Calculated properties

When USiS [No. 129] is calculated with DFT (LDA), the magnetic moment per atom is 0.48 μ_B/atom.
When Nb2FeS6 [No. 9] is calculated with HSE06+D3(BJ), the magnetic moment per atom is 0.00 μ_B/atom.